DFT results

Calculations on the neutral Cu(Sb) defect (4-fold site) in LaCuPdSb2 (P4/nmm) (40-atom supercell, elemental reference states) with vdW-DF3-opt2 (remark: doubtful: it includes the strain energy of another functional's geometry) yield an energy of formation of 0.3 eV. With DFT (PBEsol), we obtain for a CeGaO3(001) slab (Pnma) (8.1 Å slab) a mean NN distance of 2.007 Å, a slab thickness between the outermost nuclei of 7.272 Å and a smallest interatomic separation of 1.893 Å. With DFT (r2SCAN), we obtain for the Sn(Sb) defect in Sc2Ti2BiSb (I4mm) (on 1 of 5 sublattice sites) an average DOS within approximately ±0.4 eV of the Fermi level of 1.085 states/eV per atom. Calculations on a NiSiP2(11-20) slab (P3m1) (8.6 Å slab) with DFT (r2SCAN) yield a work function φ of 5.1 eV.